Calculations on the previously adsorbate-free (100) face of MgO loaded with 2.8 HCl per square nanometer (1.41 nm² cell) with r2SCAN+rVV10 (remark: a rebuilt layer, which a real surface needn't reach; from a provisional projection) yield a baseline mean ICOHP per surviving O–Mg back bond, prior to modification, surface O that goes on to bond 1 added H of -1.45 eV and a mean ICOHP of the intact O–Mg back bonds after modification, for surface O bonded to 1 added H of -1.14 eV.